First-principles data

According to PBEsol+DMFT, a sulfur-on-oxygen substitution (S(O)) (next to 2 Mn and 1 W) in Mn2HfWO8 in Cmmm, no. 65 (1 out of 16) (remark: not the ground state) has a largest long-lived d-shell local moment in the paramagnetic state of 3.902 μB and a largest equal-time local magnetic moment of any d shell of 4.001 μB.

At the PBEsol+DMFT level, half-Heusler TiIrAs shows a largest long-lived d-shell local moment in the paramagnetic state of 0.000 μB and a largest equal-time local magnetic moment of any d shell of 1.539 μB.